1. ZnO (P6$_3$mc, hexagonal), sodium on the zinc sublattice at a threading mixed dislocation with b = 1/3⟨11-23⟩, b = (1/3)⟨11-23⟩, u = [0001], gliding on (1-100), lowest-energy core of those found, linear defect density 1/(10.4 Å): r2SCAN meta-GGA shortest bond length of Na at the dislocation core in the -1 charge state 2.23 Å, Löwdin atomic charge of Na at the dislocation core (defect charge state -1) 0.68 e, lowest-energy site to core center distance (q = -1) 4.8 Å, ΔV/V (Voronoi) of its most favorable site in the clean core (q = -1) 3.8 %
2. CdTe (F-43m), Na on Cd's site at the Cd core of the Frank partial of interstitial type, Burgers vector 1/3⟨111⟩, line along ⟨110⟩, fault plane (111), lowest core structure found, one defect per 18.5 Å of line: r2SCAN meta-GGA shortest interatomic distance from Na in the bulk crystal (charge state -1) 2.95 Å, q_Löwdin(Na), bulk, defect charge -1 0.60 e